{"formula": "wurtzite AlN", "case": "Be_Al-Mg_Al pair, charge -1, spin 1/2, about Cs symmetry, nucleus: N with 1 Be at 1.83 Å, 2 Al at 1.90 Å and 1 Mg at 2.20 Å, with the most spin", "xc": "DD-PBE0 on HSE06 geometries", "¹⁴N Fermi contact hyperfine constant [MHz]": 19.0, "dipolar hyperfine coupling T of ¹⁴N (A∥ = A_iso + 2T) [MHz]": 31.7, "¹⁴N nuclear quadrupole coupling constant [MHz]": 5.36, "atomic spin population (Voronoi partitioning) [electrons]": 0.675}
{"formula": "cubic BN", "case": "Fe_B defect, charge 0, spin 5/2, about Td symmetry, nucleus: N with 4 B at 1.54 to 1.57 Å, 3.98 Å from the atom with the most spin, mean of 12 alike", "xc": "PBEsol on HSE06 geometries", "¹⁴N Fermi contact hyperfine constant [MHz]": 0.99, "dipolar hyperfine coupling T of ¹⁴N (A∥ = A_iso + 2T) [MHz]": 0.25, "¹⁴N nuclear quadrupole coupling constant [MHz]": -0.30, "atomic spin population (Voronoi partitioning) [electrons]": 0.015}
{"formula": "alpha-GaN", "case": "Sr_Ga defect, charge 0, spin 1/2, about Cs symmetry, nucleus: N with 4 Ga at 1.92 to 1.96 Å, 2.82 Å from the atom with the most spin, mean of 2 alike", "xc": "r2SCAN on HSE06 geometries", "remark": "in a test radical the isotropic part was over 25% off the all-electron value", "¹⁴N Fermi contact hyperfine constant [MHz]": 4.69, "dipolar hyperfine coupling T of ¹⁴N (A∥ = A_iso + 2T) [MHz]": 3.19}